Relaxed structures from a DFT study of the reaction P2(g) → P2* (adsorption of a growth species) on clean GaAs(111)B-2×2

They can include metastable forms and reference structures, such as a clean host or a free molecule. Learned potentials proposed many of the starting structures, and made any amorphous part.

A slab (As48Ga36H18P2), relaxed in r2SCAN+rVV10 with the first 45 atoms held:
104
Lattice="13.834 0 0 6.917 11.9806 0 0 0 27.5" pbc="T T F"
H 3.171 0.087 6
H 5.406 1.204 6
H 12.173 2.704 6
H 10.088 4.08 6
H 12.323 5.197 6
H 5.256 6.697 6
H 17.005 8.073 6
H 5.406 9.191 6
H 12.173 10.691 6
As 4.611 0 6.51
As 11.528 3.994 6.51
As 4.611 7.987 6.51
H 11.528 0 7.4
H 1.153 1.997 7.4
H 8.07 1.997 7.4
H 4.611 3.994 7.4
H 8.07 5.99 7.4
H 14.987 5.99 7.4
H 11.528 7.987 7.4
H 8.07 9.984 7.4
H 14.987 9.984 7.4
Ga 4.611 0 8.97
Ga 11.528 0 8.97
Ga 1.153 1.997 8.97
Ga 8.07 1.997 8.97
Ga 4.611 3.994 8.97
Ga 11.528 3.994 8.97
Ga 8.07 5.99 8.97
Ga 14.987 5.99 8.97
Ga 4.611 7.987 8.97
Ga 11.528 7.987 8.97
Ga 8.07 9.984 8.97
Ga 14.987 9.984 8.97
As 0 0 9.785
As 6.917 0 9.785
As 3.458 1.997 9.785
As 10.375 1.997 9.785
As 6.917 3.994 9.785
As 13.834 3.994 9.785
As 3.459 5.99 9.785
As 10.376 5.99 9.785
As 6.917 7.987 9.785
As 13.834 7.987 9.785
As 10.376 9.984 9.785
As 17.293 9.984 9.785
Ga 3.483 2.016 12.217
Ga 10.407 1.992 12.222
Ga 6.875 3.997 12.204
Ga 3.515 5.964 12.234
Ga 10.41 6.006 12.229
Ga 13.792 7.999 12.193
Ga 10.414 9.947 12.234
Ga 17.334 9.997 12.225
Ga 20.707 11.975 12.2
Ga 6.872 0.001 12.256
Ga 13.822 4.014 12.256
Ga 6.897 7.985 12.282
As 16.142 7.981 12.846
As 9.217 11.97 12.846
As 9.217 3.993 12.882
As 9.211 -0.001 13.026
As 5.748 2.007 13.094
As 12.697 2.002 13.083
As 2.312 3.994 13.085
As 12.696 6.018 13.096
As 9.224 7.972 13.112
As 12.688 9.974 13.138
As 5.786 5.979 13.162
As 19.6 9.998 13.152
Ga 16.158 7.967 15.205
Ga 9.233 11.954 15.205
Ga 9.239 3.965 15.256
Ga 12.687 1.968 15.543
Ga 16.164 11.96 15.503
Ga 5.654 2.128 15.56
Ga 2.498 3.997 15.591
Ga 12.624 6.151 15.563
Ga 9.412 7.931 15.631
Ga 12.583 9.819 15.627
Ga 5.717 5.798 15.662
Ga 19.557 10.055 15.652
As 8.048 2.033 16.142
As 1.231 1.91 16.198
As 11.505 4.034 16.156
As 15.043 6.057 16.2
As 18.37 7.953 16.231
As 15.027 9.876 16.198
As 8.138 10.031 16.224
As 11.443 11.967 16.208
As 8.151 5.852 16.329
As 11.473 0.083 16.459
As 4.611 3.955 16.769
As 11.547 7.958 16.77
As 3.738 0.014 18.53
As 1.556 1.231 18.528
As 8.034 2.522 18.534
As 11.086 4.285 18.546
As 15.413 6.754 18.524
As 17.577 7.987 18.545
As 15.456 9.257 18.528
As 8.506 10.736 18.54
As 8.645 4.992 18.601
P 11.276 0.384 18.795
P 10.265 2.171 19.226

A slab (As48Ga36H18P2), relaxed in r2SCAN+rVV10 with the first 45 atoms held:
104
Lattice="13.834 0 0 6.917 11.9806 0 0 0 27.5" pbc="T T F"
H 3.171 0.087 6
H 5.406 1.204 6
H 12.173 2.704 6
H 10.088 4.08 6
H 12.323 5.197 6
H 5.256 6.697 6
H 17.005 8.073 6
H 5.406 9.191 6
H 12.173 10.691 6
As 4.611 0 6.51
As 11.528 3.994 6.51
As 4.611 7.987 6.51
H 11.528 0 7.4
H 1.153 1.997 7.4
H 8.07 1.997 7.4
H 4.611 3.994 7.4
H 8.07 5.99 7.4
H 14.987 5.99 7.4
H 11.528 7.987 7.4
H 8.07 9.984 7.4
H 14.987 9.984 7.4
Ga 4.611 0 8.97
Ga 11.528 0 8.97
Ga 1.153 1.997 8.97
Ga 8.07 1.997 8.97
Ga 4.611 3.994 8.97
Ga 11.528 3.994 8.97
Ga 8.07 5.99 8.97
Ga 14.987 5.99 8.97
Ga 4.611 7.987 8.97
Ga 11.528 7.987 8.97
Ga 8.07 9.984 8.97
Ga 14.987 9.984 8.97
As 0 0 9.785
As 6.917 0 9.785
As 3.458 1.997 9.785
As 10.375 1.997 9.785
As 6.917 3.994 9.785
As 13.834 3.994 9.785
As 3.459 5.99 9.785
As 10.376 5.99 9.785
As 6.917 7.987 9.785
As 13.834 7.987 9.785
As 10.376 9.984 9.785
As 17.293 9.984 9.785
Ga 13.787 0.001 12.199
Ga 3.503 2.018 12.223
Ga 10.412 1.978 12.226
Ga 6.864 3.993 12.201
Ga 3.5 5.973 12.225
Ga 10.417 6.009 12.225
Ga 13.78 7.989 12.201
Ga 10.42 9.964 12.223
Ga 17.329 10.004 12.227
Ga 6.895 0 12.272
Ga 13.817 4.002 12.264
Ga 6.9 7.979 12.264
As 2.302 0 12.836
As 9.213 3.992 12.845
As 16.13 7.989 12.844
As 9.228 0 13.088
As 5.771 2.004 13.135
As 12.69 1.996 13.112
As 2.316 3.993 13.07
As 5.769 5.982 13.131
As 12.686 5.999 13.131
As 9.233 7.989 13.07
As 5.774 9.985 13.111
As 12.688 9.977 13.136
Ga 2.306 0.001 15.193
Ga 9.211 3.994 15.204
Ga 16.129 7.989 15.204
Ga 9.354 0.002 15.593
Ga 12.618 1.887 15.586
Ga 5.666 2.152 15.62
Ga 2.49 3.996 15.568
Ga 5.673 5.837 15.616
Ga 12.588 6.142 15.616
Ga 9.406 7.986 15.569
Ga 12.582 9.828 15.623
Ga 19.537 10.093 15.586
As 4.519 0 16.202
As 1.204 1.93 16.179
As 8.098 2.075 16.209
As 11.431 3.997 16.202
As 8.111 5.935 16.17
As 15.028 6.047 16.17
As 18.35 7.983 16.2
As 15.016 9.908 16.209
As 8.123 10.053 16.18
As 18.455 11.979 16.651
As 4.597 3.996 16.765
As 11.513 7.982 16.767
As 3.717 0.003 18.518
As 1.565 1.246 18.502
As 8.485 2.794 18.523
As 10.636 4.003 18.521
As 8.512 5.305 18.494
As 15.429 6.683 18.493
As 17.557 7.981 18.519
As 15.41 9.197 18.523
As 8.482 10.74 18.503
P 11.061 0.016 19.446
P 9.141 0.008 19.676

A slab (As48Ga36H18P2), relaxed in r2SCAN+rVV10 with the first 45 atoms held:
104
Lattice="13.834 0 0 6.917 11.9806 0 0 0 27.5" pbc="T T F"
H 3.171 0.087 6
H 5.406 1.204 6
H 12.173 2.704 6
H 10.088 4.08 6
H 12.323 5.197 6
H 5.256 6.697 6
H 17.005 8.073 6
H 5.406 9.191 6
H 12.173 10.691 6
As 4.611 0 6.51
As 11.528 3.994 6.51
As 4.611 7.987 6.51
H 11.528 0 7.4
H 1.153 1.997 7.4
H 8.07 1.997 7.4
H 4.611 3.994 7.4
H 8.07 5.99 7.4
H 14.987 5.99 7.4
H 11.528 7.987 7.4
H 8.07 9.984 7.4
H 14.987 9.984 7.4
Ga 4.611 0 8.97
Ga 11.528 0 8.97
Ga 1.153 1.997 8.97
Ga 8.07 1.997 8.97
Ga 4.611 3.994 8.97
Ga 11.528 3.994 8.97
Ga 8.07 5.99 8.97
Ga 14.987 5.99 8.97
Ga 4.611 7.987 8.97
Ga 11.528 7.987 8.97
Ga 8.07 9.984 8.97
Ga 14.987 9.984 8.97
As 0 0 9.785
As 6.917 0 9.785
As 3.458 1.997 9.785
As 10.375 1.997 9.785
As 6.917 3.994 9.785
As 13.834 3.994 9.785
As 3.459 5.99 9.785
As 10.376 5.99 9.785
As 6.917 7.987 9.785
As 13.834 7.987 9.785
As 10.376 9.984 9.785
As 17.293 9.984 9.785
Ga 13.782 0.004 12.198
Ga 3.498 2.021 12.223
Ga 10.419 1.975 12.226
Ga 6.869 3.995 12.199
Ga 3.5 5.967 12.226
Ga 10.419 6.008 12.227
Ga 13.786 7.984 12.202
Ga 10.415 9.966 12.224
Ga 17.332 10.003 12.224
Ga 6.9 0.006 12.265
Ga 13.813 3.994 12.272
Ga 6.888 7.987 12.264
As 2.299 0.002 12.836
As 9.22 3.992 12.844
As 16.134 7.984 12.844
As 5.767 2.007 13.122
As 12.689 1.989 13.135
As 2.312 3.993 13.083
As 5.772 5.98 13.13
As 12.689 5.997 13.143
As 9.223 7.986 13.06
As 5.771 9.996 13.121
As 12.692 9.98 13.115
As 16.147 11.979 13.078
Ga 2.307 0.001 15.193
Ga 9.231 3.985 15.203
Ga 16.146 7.977 15.203
Ga 12.596 1.834 15.621
Ga 5.672 2.157 15.601
Ga 2.489 3.987 15.587
Ga 5.68 5.833 15.614
Ga 12.613 6.111 15.632
Ga 9.354 7.989 15.554
Ga 12.615 9.871 15.591
Ga 19.507 10.144 15.601
Ga 16.319 11.976 15.58
As 4.527 0.009 16.188
As 1.2 1.919 16.194
As 8.1 2.058 16.166
As 11.447 3.979 16.217
As 8.116 5.906 16.193
As 15.043 6.053 16.21
As 18.378 7.993 16.174
As 15.041 9.904 16.193
As 8.107 10.061 16.179
As 11.508 8.004 16.665
As 4.606 3.992 16.766
As 18.434 11.975 16.765
As 1.601 1.224 18.512
As 8.449 2.718 18.489
As 10.626 3.95 18.527
As 8.505 5.213 18.514
As 15.48 6.751 18.522
As 17.635 8.024 18.495
As 15.449 9.222 18.514
As 8.52 10.716 18.503
As 10.67 11.959 18.509
P 11.765 7.559 19.513
P 12.735 5.905 19.726

A slab (As48Ga36H18P2), relaxed in r2SCAN+rVV10 with the first 45 atoms held:
104
Lattice="13.834 0 0 6.917 11.9806 0 0 0 27.5" pbc="T T F"
H 3.171 0.087 6
H 5.406 1.204 6
H 12.173 2.704 6
H 10.088 4.08 6
H 12.323 5.197 6
H 5.256 6.697 6
H 17.005 8.073 6
H 5.406 9.191 6
H 12.173 10.691 6
As 4.611 0 6.51
As 11.528 3.994 6.51
As 4.611 7.987 6.51
H 11.528 0 7.4
H 1.153 1.997 7.4
H 8.07 1.997 7.4
H 4.611 3.994 7.4
H 8.07 5.99 7.4
H 14.987 5.99 7.4
H 11.528 7.987 7.4
H 8.07 9.984 7.4
H 14.987 9.984 7.4
Ga 4.611 0 8.97
Ga 11.528 0 8.97
Ga 1.153 1.997 8.97
Ga 8.07 1.997 8.97
Ga 4.611 3.994 8.97
Ga 11.528 3.994 8.97
Ga 8.07 5.99 8.97
Ga 14.987 5.99 8.97
Ga 4.611 7.987 8.97
Ga 11.528 7.987 8.97
Ga 8.07 9.984 8.97
Ga 14.987 9.984 8.97
As 0 0 9.785
As 6.917 0 9.785
As 3.458 1.997 9.785
As 10.375 1.997 9.785
As 6.917 3.994 9.785
As 13.834 3.994 9.785
As 3.459 5.99 9.785
As 10.376 5.99 9.785
As 6.917 7.987 9.785
As 13.834 7.987 9.785
As 10.376 9.984 9.785
As 17.293 9.984 9.785
Ga 13.786 0.004 12.202
Ga 3.5 2.021 12.226
Ga 10.418 1.981 12.226
Ga 6.869 3.993 12.199
Ga 3.498 5.968 12.223
Ga 10.419 6.013 12.226
Ga 13.782 7.984 12.198
Ga 10.414 9.965 12.224
Ga 17.332 10.002 12.224
Ga 6.888 0.001 12.264
Ga 13.813 3.994 12.272
Ga 6.9 7.981 12.265
As 2.3 0.004 12.844
As 9.219 3.996 12.844
As 16.133 7.986 12.836
As 9.222 0.002 13.059
As 5.772 2.007 13.13
As 12.688 1.99 13.141
As 2.312 3.995 13.084
As 5.767 5.98 13.122
As 12.689 5.998 13.135
As 9.23 7.989 13.078
As 5.776 9.987 13.114
As 12.687 9.972 13.122
Ga 2.312 0.012 15.203
Ga 9.231 4.005 15.203
Ga 16.142 7.989 15.192
Ga 9.351 0 15.553
Ga 12.613 1.88 15.629
Ga 5.681 2.155 15.614
Ga 2.49 4.003 15.588
Ga 5.673 5.83 15.602
Ga 12.597 6.153 15.62
Ga 9.402 7.992 15.58
Ga 12.588 9.824 15.601
Ga 19.535 10.095 15.59
As 1.207 1.936 16.208
As 8.117 2.083 16.193
As 11.448 4.009 16.217
As 8.1 5.93 16.168
As 15.035 6.07 16.193
As 18.361 7.978 16.188
As 15.023 9.908 16.179
As 8.125 10.064 16.193
As 11.461 11.975 16.176
As 18.425 11.963 16.657
As 4.606 3.994 16.766
As 11.517 7.991 16.765
As 1.636 1.238 18.521
As 8.508 2.776 18.515
As 10.63 4.037 18.527
As 8.452 5.271 18.491
As 15.434 6.765 18.512
As 17.586 8.01 18.509
As 15.436 9.254 18.502
As 8.53 10.75 18.514
As 10.716 11.949 18.496
P 11.771 0.409 19.477
P 12.743 2.065 19.687

A slab (As48Ga36H18P2), relaxed in r2SCAN+rVV10 with the first 45 atoms held:
104
Lattice="13.834 0 0 6.917 11.9806 0 0 0 27.5" pbc="T T F"
H 3.171 0.087 6
H 5.406 1.204 6
H 12.173 2.704 6
H 10.088 4.08 6
H 12.323 5.197 6
H 5.256 6.697 6
H 17.005 8.073 6
H 5.406 9.191 6
H 12.173 10.691 6
As 4.611 0 6.51
As 11.528 3.994 6.51
As 4.611 7.987 6.51
H 11.528 0 7.4
H 1.153 1.997 7.4
H 8.07 1.997 7.4
H 4.611 3.994 7.4
H 8.07 5.99 7.4
H 14.987 5.99 7.4
H 11.528 7.987 7.4
H 8.07 9.984 7.4
H 14.987 9.984 7.4
Ga 4.611 0 8.97
Ga 11.528 0 8.97
Ga 1.153 1.997 8.97
Ga 8.07 1.997 8.97
Ga 4.611 3.994 8.97
Ga 11.528 3.994 8.97
Ga 8.07 5.99 8.97
Ga 14.987 5.99 8.97
Ga 4.611 7.987 8.97
Ga 11.528 7.987 8.97
Ga 8.07 9.984 8.97
Ga 14.987 9.984 8.97
As 0 0 9.785
As 6.917 0 9.785
As 3.458 1.997 9.785
As 10.375 1.997 9.785
As 6.917 3.994 9.785
As 13.834 3.994 9.785
As 3.459 5.99 9.785
As 10.376 5.99 9.785
As 6.917 7.987 9.785
As 13.834 7.987 9.785
As 10.376 9.984 9.785
As 17.293 9.984 9.785
Ga 13.782 0.001 12.2
Ga 3.499 2.016 12.223
Ga 10.417 1.976 12.226
Ga 6.869 3.994 12.199
Ga 3.5 5.972 12.223
Ga 10.417 6.013 12.226
Ga 13.783 7.986 12.2
Ga 10.418 9.963 12.225
Ga 17.335 10.006 12.226
Ga 13.808 3.994 12.268
Ga 6.899 7.992 12.268
Ga 13.815 11.977 12.268
As 2.299 -0.001 12.837
As 9.218 3.994 12.84
As 16.134 7.988 12.839
As 9.23 -0.001 13.082
As 5.772 2.003 13.119
As 12.687 1.988 13.132
As 2.309 3.994 13.064
As 5.773 5.985 13.12
As 12.687 5.999 13.133
As 9.23 7.988 13.081
As 5.772 9.994 13.133
As 12.688 9.974 13.132
Ga 2.308 0.002 15.195
Ga 9.223 3.996 15.198
Ga 16.143 7.989 15.197
Ga 12.588 1.843 15.617
Ga 5.687 2.135 15.597
Ga 2.464 3.995 15.559
Ga 5.684 5.852 15.597
Ga 12.59 6.146 15.618
Ga 9.404 7.992 15.585
Ga 12.595 9.825 15.616
Ga 19.513 10.144 15.618
Ga 16.321 11.979 15.585
As 1.196 1.927 16.18
As 8.115 2.069 16.185
As 11.441 3.994 16.199
As 8.114 5.923 16.185
As 15.031 6.063 16.183
As 18.365 7.99 16.192
As 15.033 9.91 16.19
As 8.117 10.062 16.192
As 11.448 11.979 16.186
As 4.6 3.994 16.704
As 11.519 0.001 16.77
As 11.518 7.988 16.769
As 3.756 0.022 18.508
As 1.608 1.267 18.503
As 8.489 2.755 18.508
As 10.645 3.993 18.515
As 8.494 5.24 18.508
As 15.439 6.727 18.506
As 17.584 7.977 18.512
As 15.43 9.217 18.508
As 8.519 10.757 18.51
P 4.905 4.435 19.858
P 4.199 2.979 20.858

A slab (As48Ga36H18P2), relaxed in r2SCAN+rVV10 with the first 45 atoms held:
104
Lattice="13.834 0 0 6.917 11.9806 0 0 0 27.5" pbc="T T F"
H 3.171 0.087 6
H 5.406 1.204 6
H 12.173 2.704 6
H 10.088 4.08 6
H 12.323 5.197 6
H 5.256 6.697 6
H 17.005 8.073 6
H 5.406 9.191 6
H 12.173 10.691 6
As 4.611 0 6.51
As 11.528 3.994 6.51
As 4.611 7.987 6.51
H 11.528 0 7.4
H 1.153 1.997 7.4
H 8.07 1.997 7.4
H 4.611 3.994 7.4
H 8.07 5.99 7.4
H 14.987 5.99 7.4
H 11.528 7.987 7.4
H 8.07 9.984 7.4
H 14.987 9.984 7.4
Ga 4.611 0 8.97
Ga 11.528 0 8.97
Ga 1.153 1.997 8.97
Ga 8.07 1.997 8.97
Ga 4.611 3.994 8.97
Ga 11.528 3.994 8.97
Ga 8.07 5.99 8.97
Ga 14.987 5.99 8.97
Ga 4.611 7.987 8.97
Ga 11.528 7.987 8.97
Ga 8.07 9.984 8.97
Ga 14.987 9.984 8.97
As 0 0 9.785
As 6.917 0 9.785
As 3.458 1.997 9.785
As 10.375 1.997 9.785
As 6.917 3.994 9.785
As 13.834 3.994 9.785
As 3.459 5.99 9.785
As 10.376 5.99 9.785
As 6.917 7.987 9.785
As 13.834 7.987 9.785
As 10.376 9.984 9.785
As 17.293 9.984 9.785
Ga 13.785 0 12.199
Ga 3.499 2.019 12.225
Ga 10.416 1.978 12.223
Ga 6.865 3.994 12.2
Ga 3.501 5.97 12.226
Ga 10.418 6.012 12.225
Ga 13.782 7.988 12.201
Ga 10.417 9.962 12.225
Ga 17.334 10.004 12.223
Ga 6.891 0 12.268
Ga 13.816 3.998 12.268
Ga 6.899 7.983 12.269
As 2.3 0 12.838
As 9.216 3.995 12.838
As 16.134 7.987 12.839
As 9.226 0 13.065
As 5.769 2.005 13.131
As 12.689 1.991 13.119
As 2.313 3.994 13.08
As 5.771 5.981 13.133
As 12.688 5.999 13.132
As 9.23 7.985 13.081
As 5.773 9.989 13.121
As 12.687 9.975 13.133
Ga 2.306 -0.001 15.196
Ga 9.224 3.993 15.195
Ga 16.141 7.988 15.197
Ga 9.38 0.001 15.561
Ga 12.602 1.859 15.597
Ga 5.669 2.15 15.615
Ga 2.486 3.996 15.584
Ga 5.678 5.83 15.619
Ga 12.593 6.147 15.617
Ga 9.403 7.982 15.585
Ga 12.59 9.827 15.618
Ga 19.517 10.123 15.598
As 1.197 1.925 16.184
As 8.109 2.067 16.176
As 11.445 3.993 16.192
As 8.115 5.913 16.193
As 15.032 6.065 16.188
As 18.363 7.984 16.192
As 15.029 9.913 16.186
As 8.114 10.052 16.182
As 11.441 11.979 16.196
As 11.517 0 16.706
As 4.601 3.991 16.768
As 11.518 7.985 16.769
As 3.729 0.001 18.511
As 1.569 1.236 18.505
As 8.516 2.725 18.501
As 10.665 3.965 18.513
As 8.516 5.217 18.51
As 15.427 6.753 18.507
As 17.581 7.997 18.513
As 15.434 9.242 18.508
As 8.497 10.732 18.505
P 18.656 11.497 19.872
P 10.79 0.827 20.868

A slab (As48Ga36H18P2), relaxed in r2SCAN+rVV10 with the first 45 atoms held:
104
Lattice="13.834 0 0 6.917 11.9806 0 0 0 27.5" pbc="T T F"
H 3.171 0.087 6
H 5.406 1.204 6
H 12.173 2.704 6
H 10.088 4.08 6
H 12.323 5.197 6
H 5.256 6.697 6
H 17.005 8.073 6
H 5.406 9.191 6
H 12.173 10.691 6
As 4.611 0 6.51
As 11.528 3.994 6.51
As 4.611 7.987 6.51
H 11.528 0 7.4
H 1.153 1.997 7.4
H 8.07 1.997 7.4
H 4.611 3.994 7.4
H 8.07 5.99 7.4
H 14.987 5.99 7.4
H 11.528 7.987 7.4
H 8.07 9.984 7.4
H 14.987 9.984 7.4
Ga 4.611 0 8.97
Ga 11.528 0 8.97
Ga 1.153 1.997 8.97
Ga 8.07 1.997 8.97
Ga 4.611 3.994 8.97
Ga 11.528 3.994 8.97
Ga 8.07 5.99 8.97
Ga 14.987 5.99 8.97
Ga 4.611 7.987 8.97
Ga 11.528 7.987 8.97
Ga 8.07 9.984 8.97
Ga 14.987 9.984 8.97
As 0 0 9.785
As 6.917 0 9.785
As 3.458 1.997 9.785
As 10.375 1.997 9.785
As 6.917 3.994 9.785
As 13.834 3.994 9.785
As 3.459 5.99 9.785
As 10.376 5.99 9.785
As 6.917 7.987 9.785
As 13.834 7.987 9.785
As 10.376 9.984 9.785
As 17.293 9.984 9.785
Ga 13.787 0.005 12.202
Ga 3.5 2.022 12.226
Ga 10.418 1.982 12.227
Ga 6.869 3.993 12.2
Ga 3.498 5.968 12.223
Ga 10.42 6.014 12.226
Ga 13.782 7.985 12.198
Ga 10.414 9.965 12.225
Ga 17.332 10.002 12.224
Ga 6.887 0.001 12.264
Ga 13.813 3.993 12.272
Ga 6.901 7.98 12.264
As 2.301 0.004 12.844
As 9.22 3.996 12.844
As 16.133 7.986 12.836
As 9.221 0.002 13.057
As 5.772 2.007 13.131
As 12.688 1.989 13.142
As 2.311 3.995 13.084
As 5.767 5.98 13.123
As 12.689 5.998 13.136
As 9.23 7.989 13.079
As 5.776 9.987 13.111
As 12.687 9.972 13.123
Ga 2.313 0.012 15.203
Ga 9.23 4.005 15.204
Ga 16.141 7.99 15.193
Ga 9.346 0.001 15.549
Ga 12.619 1.89 15.631
Ga 5.679 2.154 15.616
Ga 2.491 4.004 15.588
Ga 5.674 5.831 15.603
Ga 12.597 6.155 15.622
Ga 9.401 7.992 15.582
Ga 12.588 9.826 15.603
Ga 19.537 10.091 15.586
As 1.211 1.937 16.208
As 8.116 2.082 16.193
As 11.446 4.011 16.218
As 8.101 5.93 16.171
As 15.035 6.071 16.195
As 18.361 7.978 16.188
As 15.023 9.909 16.179
As 8.124 10.065 16.193
As 11.46 11.976 16.179
As 18.427 11.967 16.644
As 4.607 3.996 16.767
As 11.516 7.993 16.766
As 1.631 1.241 18.522
As 8.512 2.772 18.514
As 10.634 4.028 18.53
As 8.449 5.266 18.494
As 15.436 6.767 18.513
As 17.588 8.012 18.509
As 15.438 9.256 18.503
As 8.524 10.752 18.514
As 10.71 11.948 18.5
P 11.744 0.394 19.403
P 12.711 2.059 19.609
